Simulation summary

the reaction MoCl4(g) + 4 SiH(CH3)3(g) → Mo(s) + 4 SiCl(CH3)3(g) + 2 H2(g) was studied in r2SCAN+rVV10//rev-vdW-DF2 (remark: this method missed its lab check, putting depositions too far uphill), where its electronic reaction energy equals -3.47 eV, its reaction free energy with each gas at 1 bar (200 °C) equals -3.76 eV, its reaction free energy with each gas at 1 bar (300 °C) equals -3.81 eV and its reaction free energy with each gas at 1 bar (400 °C) equals -3.87 eV.